rubidium gold silicide (RbAu3Si) (No. 160) / DFT (r2SCAN) / E_f: -0.29 eV per atom